Calculated properties

Q: What does DD-r²SCAN + one-dimensional multiphonon theory with HSE06 coupling give for H at an interstitial site adjacent to a vacancy on the O sublattice in ordered Hf0.5Zr0.5O2 (Pc, no. 7) (at an O site coordinated by 2 Hf and 2 Zr (mean distance 2.19 Å), magnetic moment 0 μB in charge state -1 and 1 μB in charge state -2, metastable configuration in charge state -2) (remark: from an extrapolated curve; such values missed their lab check badly, and real capture can be far faster)?
A: The σn (direct multiphonon, 300 K, q = -1) is 4.9e-16 cm².

Q: What does HSE06 + one-dimensional multiphonon theory give for Mn on the Ga site adjacent to Ca on the Ga site in wurtzite GaN (total spin moment of 4 μB in the -1 charge state and 5 μB in the -2 charge state) (remark: the pair isn't bound at some charges; other routes probably dominate; such values missed their lab check badly, and real capture can be far faster)?
A: The σn (direct multiphonon, 300 K, q = -1) is 6.4e-19 cm², the σn (direct multiphonon, 150 K, q = -1) is 2.8e-19 cm², the σn (direct multiphonon, 450 K, q = -1) is 8.4e-19 cm², the electron trapping coefficient at 300 K via direct multiphonon emission, trap charge state -1 prior to capture is 1.7e-11 cm³/s and the apparent activation energy for thermally activated electron capture, from σn(T) near 300 K, capture at charge -1 is 0.02 eV.

Q: What does r²SCAN + one-dimensional multiphonon theory with HSE06 coupling give for Ni on Al's site in rhombohedral LaAlO3 (R-3c) (net spin 0 μB at charge +1 and 1 μB at charge 0) (remark: such values missed their lab check badly, and real capture can be far faster)?
A: The hole trapping cross-section at 300 K, direct multiphonon mechanism, trap charge 0 before capture is 3.5e-16 cm².

Q: What does HSE06 + one-dimensional multiphonon theory give for H at an interstitial site adjacent to Sn on the Si site in α-quartz SiO2 (total spin moment of 1 μB in the 0 charge state and 0 μB in the -1 charge state) (remark: it has rearranged away from the named sites; the carrier changes its orbital on the way; depends on where the coupling is taken; such values missed their lab check badly, and real capture can be far faster)?
A: The σn (direct multiphonon, 300 K, q = 0) is 2.2e-21 cm², the σn (direct multiphonon, 150 K, q = 0) is 1.1e-21 cm², the σn (direct multiphonon, 450 K, q = 0) is 5.6e-21 cm², the electron trapping coefficient at 300 K via direct multiphonon emission, trap charge state 0 prior to capture is 3.7e-14 cm³/s and the apparent activation energy for thermally activated electron capture, from σn(T) near 300 K, capture at charge 0 is 0.04 eV.

Task: estimate the DD-r²SCAN + one-dimensional multiphonon theory with HSE06 coupling result for Al on Si's site next to Si on N's site in beta-Si3N4 (P63/m) (on the N site with 3 Si neighbours at a mean 1.73 Å, net spin 1 μB at charge +3 and 0 μB at charge +2, in a metastable form at charge +3) (remark: it has rearranged away from the named sites; one charge is never the lowest (negative U); the repulsion is overstated; such values missed their lab check badly, and real capture can be far faster).
Answer: hole trapping cross-section at 300 K, direct multiphonon mechanism, trap charge +2 before capture 2.7e-24 cm²

Task: estimate the DD-r²SCAN + one-dimensional multiphonon theory with HSE06 coupling result for C on O's site in hexagonal La2O3 (P-3m1) (net spin 1 μB at charge +3 and 2 μB at charge +2, in a metastable form at charge +2) (remark: one charge is never the lowest (negative U); from an extrapolated curve; near or past the s-wave limit, so it only shows fast capture; such values missed their lab check badly, and real capture can be far faster).
Answer: σn (direct multiphonon, 300 K, q = +3) 9.1e-14 cm²

Task: estimate the HSE06 + one-dimensional multiphonon theory result for Ga on Al's site next to a vacancy of O in α-Al2O3 (R-3c) (net spin 0 μB at charge +2 and 1 μB at charge +1, in a metastable form at charge +2) (remark: one charge is never the lowest (negative U); other routes probably dominate; such values missed their lab check badly, and real capture can be far faster).
Answer: hole trapping cross-section at 300 K, direct multiphonon mechanism, trap charge +1 before capture 2.9e-24 cm², hole trapping cross-section at 450 K, direct multiphonon mechanism, trap charge +1 before capture 3e-23 cm², hole capture coefficient Cp at 300 K by direct multiphonon capture, initial charge state +1 2.3e-17 cm³/s and apparent activation energy Eσ for hole capture at charge +1, from the cross-section near 300 K 0.14 eV

Q: What does HISS + one-dimensional multiphonon theory with HSE06 coupling give for Zn on the B site in c-BN (total spin moment of 1 μB in the 0 charge state and 0 μB in the -1 charge state) (remark: from an extrapolated curve; near or past the s-wave limit, so it only shows fast capture; such values missed their lab check badly, and real capture can be far faster)?
A: The hole trapping cross-section at 300 K, direct multiphonon mechanism, trap charge -1 before capture is 2.8e-14 cm².

Q: What does HSE06 + one-dimensional multiphonon theory give for Se on the O site in monoclinic ZrO2 (P21/c, no. 14) (at the O site with 3 Zr neighbors (average distance 2.09 Å), spin moment 0 μB in the 0 charge state and 1 μB in the -1 charge state) (remark: from an extrapolated curve; near or past the s-wave limit, so it only shows fast capture; such values missed their lab check badly, and real capture can be far faster)?
A: The σn (direct multiphonon, 300 K, q = 0) is 7.6e-15 cm², the σn (direct multiphonon, 150 K, q = 0) is 6.5e-15 cm², the σn (direct multiphonon, 450 K, q = 0) is 8.9e-15 cm², the electron trapping coefficient at 300 K via direct multiphonon emission, trap charge state 0 prior to capture is 5.1e-08 cm³/s and the apparent activation energy for thermally activated electron capture, from σn(T) near 300 K, capture at charge 0 is 0.01 eV.

Q: What does r²SCAN + one-dimensional multiphonon theory with HSE06 coupling give for a vacancy on the Zn sublattice adjacent to N on the O site in wurtzite ZnO (M_tot = 2 μ_B at q = +1, M_tot = 1 μ_B at q = 0, metastable state at q = +1) (remark: one charge is never the lowest (negative U); from an extrapolated curve; other routes probably dominate; such values missed their lab check badly, and real capture can be far faster)?
A: The σn (direct multiphonon, 300 K, q = +1) is 2.1e-19 cm².

Q: What does HISS + one-dimensional multiphonon theory with HSE06 coupling give for a vacancy on the Zn sublattice adjacent to Sn on the Ga site in InGaZnO4 (P2/m, no. 10) (ordered cation arrangement, net magnetization 1 μB (q = +2), 0 μB (q = +1)) (remark: one charge is never the lowest (negative U); other routes probably dominate; such values missed their lab check badly, and real capture can be far faster)?
A: The σn (direct multiphonon, 300 K, q = +2) is 2.3e-15 cm².

Task: estimate the HSE06 + one-dimensional multiphonon theory result for H at an interstitial site in alpha-quartz GeO2 (total spin moment of 1 μB in the 0 charge state and 0 μB in the -1 charge state) (remark: one charge is never the lowest (negative U); one vibration describes it poorly; such values missed their lab check badly, and real capture can be far faster).
Answer: σn (direct multiphonon, 300 K, q = 0) 3.5e-15 cm², σn (direct multiphonon, 150 K, q = 0) 2.3e-16 cm², σn (direct multiphonon, 450 K, q = 0) 1e-14 cm², electron trapping coefficient at 300 K via direct multiphonon emission, trap charge state 0 prior to capture 6.3e-08 cm³/s and apparent activation energy for thermally activated electron capture, from σn(T) near 300 K, capture at charge 0 0.08 eV

Task: estimate the HSE06 + one-dimensional multiphonon theory result for H at an interstitial site adjacent to In on the Hf site in monoclinic HfO2 (P21/c, no. 14) (M_tot = 1 μ_B at q = -1, M_tot = 0 μ_B at q = -2, metastable state at q = -2) (remark: one charge is never the lowest (negative U); a lower electronic state was found; the pair isn't bound at some charges; one charge would lose its carrier to a band; such values missed their lab check badly, and real capture can be far faster).
Answer: σn (direct multiphonon, 300 K, q = -1) 1.6e-19 cm², σn (direct multiphonon, 150 K, q = -1) 3e-22 cm², σn (direct multiphonon, 450 K, q = -1) 2.3e-18 cm², electron trapping coefficient at 300 K via direct multiphonon emission, trap charge state -1 prior to capture 1.5e-12 cm³/s and apparent activation energy for thermally activated electron capture, from σn(T) near 300 K, capture at charge -1 0.19 eV

Q: What does HSE06 + one-dimensional multiphonon theory give for a native Al interstitial in wurtzite AlN (P63mc, no. 186) (M_tot = 0 μ_B at q = +3, M_tot = 1 μ_B at q = +2, metastable state at q = +2) (remark: one charge is never the lowest (negative U); one vibration describes it poorly; from an extrapolated curve; near or past the s-wave limit, so it only shows fast capture; such values missed their lab check badly, and real capture can be far faster)?
A: The σn (direct multiphonon, 300 K, q = +3) is 6.6e-13 cm², the σn (direct multiphonon, 150 K, q = +3) is 1.1e-12 cm², the σn (direct multiphonon, 450 K, q = +3) is 5.1e-13 cm², the electron trapping coefficient at 300 K via direct multiphonon emission, trap charge state +3 prior to capture is 1.4e-05 cm³/s and the apparent activation energy for thermally activated electron capture, from σn(T) near 300 K, capture at charge +3 is -0.02 eV.

Q: What does HISS + one-dimensional multiphonon theory with HSE06 coupling give for Bi on Y's site in cubic Y2O3 (Ia-3) (on the Y site with 6 O neighbours at a mean 2.28 Å, net spin 1 μB at charge +1 and 0 μB at charge 0) (remark: one charge is never the lowest (negative U); the host also self-traps holes; such values missed their lab check badly, and real capture can be far faster)?
A: The hole trapping cross-section at 300 K, direct multiphonon mechanism, trap charge 0 before capture is 2.9e-18 cm².

Q: What does r²SCAN + one-dimensional multiphonon theory with HSE06 coupling give for a vacancy on the C sublattice adjacent to Si on the C site in 4H-SiC (P63mc, no. 186) (kk configuration on C sites, total magnetic moment 0 μ_B for q = +2 and 1 μ_B for q = +1) (remark: such values missed their lab check badly, and real capture can be far faster)?
A: The hole trapping cross-section at 300 K, direct multiphonon mechanism, trap charge +1 before capture is 9.6e-18 cm².

Q: What does HSE06 + one-dimensional multiphonon theory give for Y on Ti's site in anatase TiO2 (I41/amd) (net spin 1 μB at charge 0 and 0 μB at charge -1) (remark: the same atoms are lower as another defect; other routes probably dominate; such values missed their lab check badly, and real capture can be far faster)?
A: The σn (direct multiphonon, 300 K, q = 0) is 6.8e-22 cm², the σn (direct multiphonon, 150 K, q = 0) is 2.3e-22 cm², the σn (direct multiphonon, 450 K, q = 0) is 2e-21 cm², the electron trapping coefficient at 300 K via direct multiphonon emission, trap charge state 0 prior to capture is 8.6e-15 cm³/s and the apparent activation energy for thermally activated electron capture, from σn(T) near 300 K, capture at charge 0 is 0.06 eV.

Task: estimate the DD-r²SCAN + one-dimensional multiphonon theory with HSE06 coupling result for interstitial Mo in zinc-blende GaAs (F-43m) (net spin 1 μB at charge +1 and 0 μB at charge 0) (remark: other routes probably dominate; such values missed their lab check badly, and real capture can be far faster).
Answer: σn (direct multiphonon, 300 K, q = +1) 8.5e-18 cm²

Q: What does r²SCAN + one-dimensional multiphonon theory with HSE06 coupling give for Rh on the Ga site in zinc-blende GaP (F-43m, no. 216) (total spin moment of 0 μB in the +2 charge state and 1 μB in the +1 charge state) (remark: one charge would lose its carrier to a band; such values missed their lab check badly, and real capture can be far faster)?
A: The hole trapping cross-section at 300 K, direct multiphonon mechanism, trap charge +1 before capture is 5.2e-17 cm².

Q: What does r²SCAN + one-dimensional multiphonon theory with HSE06 coupling give for Nb on the In site in zinc-blende InP (F-43m, no. 216) (total spin moment of 1 μB in the +1 charge state and 2 μB in the 0 charge state) (remark: other routes probably dominate; depends on where the coupling is taken; such values missed their lab check badly, and real capture can be far faster)?
A: The σn (direct multiphonon, 300 K, q = +1) is 1.2e-22 cm².

Task: estimate the HISS + one-dimensional multiphonon theory with HSE06 coupling result for Ge on the Zn site in zinc-blende ZnSe (total spin moment of 0 μB in the +2 charge state and 1 μB in the +1 charge state) (remark: from an extrapolated curve; other routes probably dominate; such values missed their lab check badly, and real capture can be far faster).
Answer: σn (direct multiphonon, 300 K, q = +2) 2.1e-16 cm²

Task: estimate the DD-r²SCAN + one-dimensional multiphonon theory with HSE06 coupling result for a substitutional C dopant adjacent to a substitutional Bi dopant in diamond cubic Si (Fd-3m, no. 227) (total spin moment of 1 μB in the 0 charge state and 0 μB in the -1 charge state) (remark: from an extrapolated curve; such values missed their lab check badly, and real capture can be far faster).
Answer: σn (direct multiphonon, 300 K, q = 0) 4.7e-14 cm²

Task: estimate the HSE06 + one-dimensional multiphonon theory result for Re on Ti's site in tetragonal SrTiO3 (I4/mcm) (net spin 2 μB at charge +1 and 3 μB at charge 0) (remark: the carrier changes its orbital on the way; depends on the cell's size; may include a distortion of the host itself; from an extrapolated curve; such values missed their lab check badly, and real capture can be far faster).
Answer: hole trapping cross-section at 300 K, direct multiphonon mechanism, trap charge 0 before capture 7.2e-21 cm², hole trapping cross-section at 150 K, direct multiphonon mechanism, trap charge 0 before capture 3.2e-21 cm², hole trapping cross-section at 450 K, direct multiphonon mechanism, trap charge 0 before capture 2.7e-20 cm², hole capture coefficient Cp at 300 K by direct multiphonon capture, initial charge state 0 4.7e-14 cm³/s and apparent activation energy Eσ for hole capture at charge 0, from the cross-section near 300 K 0.06 eV

Task: estimate the DD-r²SCAN + one-dimensional multiphonon theory with HSE06 coupling result for Ru on the In site in cubic In2O3 (at the In site with 6 O neighbors (average distance 2.18 Å), spin moment 3 μB in the +2 charge state and 2 μB in the +1 charge state) (remark: other routes probably dominate; depends on where the coupling is taken; such values missed their lab check badly, and real capture can be far faster).
Answer: σn (direct multiphonon, 300 K, q = +2) 1.8e-17 cm²